Calculated properties

crystal, space group, case, method, remark, result, experiment
zinc-blende GaAs, F-43m, "(110) surface, 16.3 Å film", rSCAN, -, electron affinity 4.19 eV, "electron affinity = 4.07 eV (single crystal, (110) face, photoelectric threshold minus gap)"
Al4As3P, "Cm, no. 8", -, PBE0@PBE, -, calculated band gap 3.02 eV, -
TiHfSi4, "Amm2, no. 38", -, PET-OMAD-S (machine-learned potential), -, mean atomic volume 14.9 Å3/atom, -
clinoenstatite-type MgGeO3(001) slab, -, film thickness 5.1 Å, HSE06@PBE, -, electron affinity 3.15 eV, -
Ge5Si2C(11-20) slab, "P3m1, no. 156", film thickness 5.6 Å, PBE, -, "near-Fermi-level density of states (DOS, window half-width ≈ 0.2 eV) 0.288 states/eV per atom", -
CdPtY, -, "(110)-oriented film, ~8 Å thick, outermost Cd replaced by Mg", optB88-vdW, -, calculated band gap 0.00 eV, -
zincblende GaSb(110) slab, "F-43m, no. 216", film thickness 11.0 Å, PBE, -, surface energy γ 0.46 J m-2, -
Hf2CH, "R-3m, no. 166", "B dopant on a C site, 1 of 7 replaced", PBEsol, -, ΔE_sub 0.97 eV, -
NbTaO5, "Pmm2, no. 25", "neutral H interstitial defect, 28 atoms per supercell, pure elements as reference", PBE, -, ΔEf 2.68 eV, -
Sn3SSe5, "Cm, no. 8", -, r²SCAN+D3(BJ), doubtful, reciprocal of the direction-averaged inverse hole effective mass 0.483 m_e, -
chalcopyrite MgGeP2, -, -, vdW-DF-cx, -, mean atomic volume 22.8 Å3/atom, -
BiSbI6, "R3, no. 146", "atomically thin sheet, 1 layer thick", MACE-MPA-0+D3(BJ) (machine-learned potential), -, enthalpy of formation -0.70 eV/atom, -
Al2GaIn2Sb5, "Imm2, no. 44", -, PET-MAD-S 1.6+D3(BJ) (machine-learned potential), -, Debye temperature from elastic constants 228.5 K, -
CuAlSnO4, Imma, "neutral Cu interstitial, 28-atom cell", r2SCAN, -, total spin magnetic moment of the cell 1 μ_B; maximum atom-resolved spin moment 0.381 μ_B, -
Co3PtPd2O6, "C2/m, no. 12", -, PBEsol, -, mean atomic volume 10.1 Å3/atom, -
InAl2B3N6, Cm, -, MACE-MPA-0 (machine-learned potential), -, enthalpy of formation -0.65 eV/atom, -
LiMgP(10-10) slab, "P-62m, no. 189", film thickness 5.7 Å, LAK, -, ionisation energy 4.10 eV, -
PdMnSi, "P-62m, no. 189", -, LDA, -, theoretical density 7.961 g/cc; ⟨dNN⟩ 2.421 Å; length of lattice vector a 6.311 Å; c-axis length 3.437 Å; average nearest-neighbor distance around Si (CN = 9) 2.483 Å, -
MgZnSSe, P3m1, "(11-20) surface, 6.0 Å film", PET-MAD-S 1.6 (machine-learned potential), -, surface energy γ 0.46 J m-2, -
ScHfB4, "Immm, no. 71", -, PBEsol, -, mean atomic volume 9.8 Å3/atom, -
Pt2S2SeTe, "P3m1, no. 156", "P dopant on a Se site, 1 of 4 replaced", rev-vdW-DF2, -, ΔE_sub 0.16 eV, -
CdCl2, "R-3m, no. 166", "atomically thin sheet, 4 layers thick", HSE06@PBE, -, electron affinity 4.05 eV, -
InBN2, "P3m1, no. 156", -, PBE, -, mean atomic volume 10.7 Å3/atom, -
RuNiSi4, P4/mmm, "(101) surface, 9.5 Å film", MACE-MPA-0 (machine-learned potential), -, surface energy γ 1.15 J m-2, -
In2SeS, "P-3m1, no. 164", "atomically thin sheet, 2 layers thick", HSE06@PBE, -, calculated minimum direct band gap 1.921 eV, -
Sn3ZrSe8, "P-3m1, no. 164", "S dopant on a Se site (next to 3 Sn), 1 of 24 replaced", optB88-vdW, -, ΔE_sub -0.23 eV, -
Sc3AlN4, C2/m, "(010) surface, 4.6 Å film", PBEsol, -, surface energy γ 3.06 J m-2, -
fcc Cu(111) slab, -, film thickness 8.2 Å, LDA, -, "near-Fermi-level density of states (DOS, window half-width ≈ 0.2 eV) 0.328 states/eV per atom", -
AlScN2, "C2/m, no. 12", "Ga dopant on an Al site, +1% (001) biaxial strain ({311} of the parent cubic lattice), 1 out of 8 replaced", HSE06, -, calculated widest gap in the density of states around EF 1.946 eV; calculated E_gap (HOMO-LUMO) 1.946 eV, -
Sn2CdO3, "C2/m, no. 12", "Cl dopant on an O site (next to 1 Cd and 3 Sn), 1 of 18 replaced", r²SCAN+D3(BJ), -, "length of lattice vector a 10.08 Å; b lattice parameter 5.499 Å; c-axis length 8.756 Å; doped-site bond distance d_avg, averaged over the 4 nearest neighbours 2.830 Å; volume change per atom 3.624 %", -
L12 Pt3Zn, Pm-3m, "(111) surface, 6.7 Å film", PBEsol, -, vacuum work function 5.31 eV, -
PtNi, "R-3m, no. 166", -, LDA, -, net magnetization 0.42 μ_B/atom, "PtNi (disordered, Fm-3m): saturation moment per atom = 0.25 μB (disordered, vibrating sample magnetometer)"